Calculated properties

Al₂O₃ film on the Al₀.₂₅Ga₀.₇₅N(0001) substrate, Al atom (bonded to 4 O at 1.77 to 1.88 Å; 2.0 Å from the defect's centre; 2.8 Å into the amorphous Al2O3 from the interface at the Ga face (0001) of Al0.25Ga0.75N) at an O vacancy (charge +1; spin moment 1 μB; 3.0 Å into the amorphous Al2O3 from the interface at the Ga face (0001) of Al0.25Ga0.75N) in a stack | PBEsol ΔSCF on HSE06 geometries (remark: atoms' shifts narrowly missed their lab check; one small model of the interface; the glass has partly ordered; the frozen core made Al's shifts 12% off in test molecules) | ΔE_B^initial(Al 2p) vs. the same atom without the defect: 0.52 eV | final-state (screening) contribution to the Al 2p binding energy shift relative to the same atom in the defect-free structure: -0.34 eV